Computed values

Within r2SCAN, ZrW<sub>2</sub>Fe<sub>9</sub> (R-3m, no. 166) is found to have a nearest-neighbour Fe–Fe distance of 2.38 angstrom, a nearest-neighbour W–Fe distance of 2.73 angstrom and a nearest-neighbour Zr–Fe distance of 2.78 angstrom.

Within r2SCAN, Pa<sub>2</sub>PuO<sub>7</sub> (R-3m, no. 166) is found to have a largest sphere-integrated spin magnetisation of 3.57 μB.